First-principles data

Cd4 S1 Se1 Te2 (I-42m, no. 121); PBEsol; conduction-band effective mass: 0.05 m_0